the Ta-Sc-V compound Ta4ScV7 [C222_1, no. 20] (pair in the middle configuration) was studied in HSE06 hybrid DFT (remark: doubtful: the average over energy may be far from the value at the Fermi level itself, and can even change the other way), where its near-Fermi-level density of states (DOS, window half-width ≈ 0.4 eV) equals 0.786 states/eV per atom.

Within SCAN, silicon substituting for bismuth in tetragonal zircon BVO [I4_1/amd, no. 141] (1/6 substitution) (remark: doubtful: it includes the strain energy of another functional's geometry) is found to have a ΔE_sub of -1.00 eV.

A neutral gold vacancy in Ca-Au-Ag compound Ca2AuAg [Fm-3m, no. 225] (supercell of 32 atoms) was studied in MS0, where its near-Fermi-level density of states (DOS, window half-width ≈ 0.4 eV) equals 0.616 states/eV per atom.

Within r2SCAN meta-GGA, P substituting for Ru in SrRuO3 [I4/mcm] (1 in 8) is found to have a unit cell dimension a of 5.483 angstrom, a lattice constant c of 7.886 angstrom, an average distance from the dopant site to its 6 nearest neighbors of 1.758 angstrom and a relative change in mean atomic volume of -2.283 %.

Cl substituting for F in LiBiF4 [I41/a] (1 in 16) was studied in SevenNet-0 (machine-learned potential), where its ΔE_sub equals 2.25 eV.

Tungsten substituting for tantalum in potassium scandium tantalum oxide (K3ScTa2O9) [P-3m1, no. 164] (1/6 substitution) was studied in r2SCAN meta-GGA, where its near-Fermi-level density of states (DOS, window half-width ≈ 0.4 eV) equals 0.499 states/eV per atom.

Ti substituting for Cr in SrCrNiP2 [I-4m2] (1 in 5) was studied in DFT (PBEsol), where its near-Fermi-level density of states (DOS, window half-width ≈ 0.4 eV) equals 0.569 states/eV per atom, its spin polarization near EF equals -9.24 %, its total spin moment per cell equals 4.401 μ_B and its highest spin moment of any atom equals 1.003 μ_B.

Within HISS+SOC, a sheet of MgSnAt4 [C2/m] (2 layers) is found to have an E_vac − E_VBM of 5.12 eV.

A neutral carbon vacancy in Ta4SnC2As [P-6m2, no. 187] (relative to the pure elements, supercell of 32 atoms) was studied in SevenNet-l3i5 (machine-learned potential), where its defect formation energy equals 1.62 eV.

Antimony substituting for tellurium (next to 1 Ga and 2 In) in a sheet of In2Ga4Te3S3 (doped with 16.7% antimony) was studied in DFT (PBEsol) (remark: doubtful), where its work function Φ equals 5.40 eV.

The (100) facet of zinc tantalum nitride (Zn2TaN3) [Cmc2_1, no. 36] (t_film = 14.6 Å) was studied in SCAN+rVV10, where its conduction band minimum below the vacuum level equals 3.17 eV.

Within MS-B86bl, the Ta-Nb-Mo compound TaNb2Mo3 [P2/m, no. 10] is found to have a near-Fermi-level density of states (DOS, window half-width ≈ 0.4 eV) of 0.715 states/eV per atom.

Gold substituting for nickel in Ru-Ni compound Ru2Ni [Cmcm, no. 63] (1/12 substitution) was studied in r2SCAN meta-GGA, where its ΔE_sub equals 1.34 eV.

Within r2SCAN+SOC, sodium substituting for niobium in cubic perovskite BaNbO3 (1/8 substitution) (remark: doubtful) is found to have a ΔE_sub of 0.27 eV.

Within HISS, a (100) film of Pb4CdTe5 (about 8 Å thick ({322} on the underlying cubic axes), with Se for the outermost Te) is found to have an E_vac − E_VBM of 5.02 eV.

Within DFT (PBEsol), K3RbCu2Au2Cl4Br8 [P-4m2] (remark: doubtful: the gap is so narrow that the bands may be inverted) is found to have a reciprocal of the direction-averaged inverse hole effective mass of 0.206 mₑ.

The (100) facet of barium strontium rhodium oxide (BaSrRhO3) [C2/m, no. 12] (t_film = 19.6 Å) was studied in r2SCAN+D3(BJ), where its specific surface energy equals 0.81 J/m2.

V substituting for Cr in SrMnCr2O8 [P-3] (1 in 6) was studied in r2SCAN+rVV10 (remark: not the ground state), where its total spin moment per cell equals 14 μ_B and its highest spin moment of any atom equals 3.721 μ_B.

Within DFT (PBEsol), vanadium substituting for tantalum in calcium pyrotantalate (Ca2Ta2O7) [C2/m, no. 12] (1/6 substitution) is found to have a ΔE_sub of 1.48 eV.

Within SevenNet-0 (machine-learned potential), yttrium fluoroselenide (YSeF) [P4/nmm, no. 129] is found to have a single-crystal elastic constant C44 of 39.04 GPa, a VRH Poisson's ratio of 0.306, a longitudinal sound velocity vl (polycrystalline) of 4.898 km s⁻¹, a polycrystalline transverse sound velocity of 2.589 km s⁻¹ and a ΘD (elastic) of 328.8 K.

Within HSE06 hybrid DFT, bismuth substituting for copper in calcium copper oxide (CaCu2O3) [Pmmn, no. 59] (1/16 substitution) is found to have a near-Fermi-level density of states (DOS, window half-width ≈ 0.4 eV) of 0.199 states/eV per atom.

Within DFT (PBEsol), a neutral vanadium vacancy in vanadium tantalum oxide (VTaO4) [C2/m, no. 12] (supercell of 36 atoms) (remark: doubtful: it relaxed to a cell whose proportions differ from the given one's by over 8%) is found to have a calculated largest gap near EF of 1.952 eV and a calculated gap between the highest occupied and lowest unoccupied levels of 0.019 eV.

Hf substituting for Sr (site 1 of 2) in BaSr2Cu [R3m] (1 in 14) was studied in r2SCAN meta-GGA, where its near-Fermi-level density of states (DOS, window half-width ≈ 0.4 eV) equals 1.060 states/eV per atom.

A neutral cerium vacancy (21-fold site) in cerium nickel boride (CeNiB4) [I4/mmm, no. 139] (supercell of 24 atoms) was studied in r2SCAN meta-GGA, where its mean outward relaxation of the nearest neighbours around the defect equals 0.004 angstrom and its greatest distance moved by any host atom equals 0.114 angstrom.

the Ti-Mn-Al compound TiMnAl2 [P4/mmm, no. 123] was studied in PET-OMat-S (machine-learned potential), where its V/N equals 14.7 A^3/atom.

Within r2SCAN+rVV10, a neutral Fe interstitial in Ti3Fe [Cmcm] (24-atom cell, Fe-rich) (remark: doubtful: it includes the strain energy of another functional's geometry) is found to have a defect formation energy of 1.48 eV.

The (0001) facet of Ni-Au-Bi compound Ni3AuBi8 [R-3, no. 148] (t_film = 7.5 Å) was studied in WC (remark: doubtful: the cells may differ in a second way, such as a distortion that only some of them made, so their differences needn't come from the stated change), where its work function Φ equals 4.08 eV.

Within r2SCAN+D3(BJ)-ATM+SOC, ordered Ta0.5Nb1.5Ru [Amm2, no. 38] is found to have an enthalpy of formation of -0.26 eV atom⁻¹.

the Co-Ni compound Co4Ni3 [Immm, no. 71] was studied in PET-OMat-S (machine-learned potential), where its GH equals 93.87 GPa, its polycrystalline Young's modulus (Hill) equals 240.5 GPa, its VRH Poisson's ratio equals 0.281, its longitudinal sound velocity vl (polycrystalline) equals 5.840 km s⁻¹, its polycrystalline transverse sound velocity equals 3.223 km s⁻¹ and its ΘD (elastic) equals 483.6 K.

Within r2SCAN meta-GGA, the (100) facet of ordered CdSe0.5Te0.5 [Pmn2_1, no. 31] (t_film = 8.9 Å) is found to have an E_vac − E_VBM of 5.77 eV.

Within r2SCAN meta-GGA, a neutral chromium vacancy in Cr-Co compound Cr3Co [Pm-3n, no. 223] (supercell of 32 atoms) (remark: doubtful) is found to have a mean outward relaxation of the nearest neighbours around the defect of -0.030 angstrom and a greatest distance moved by any host atom of 0.199 angstrom.

Lead substituting for indium in indium bismuth telluride (In2Bi2Te5) [P-3m1, no. 164] (1/8 substitution) was studied in r2SCAN+D3(BJ) (remark: doubtful), where its near-Fermi-level density of states (DOS, window half-width ≈ 0.4 eV) equals 0.330 states/eV per atom.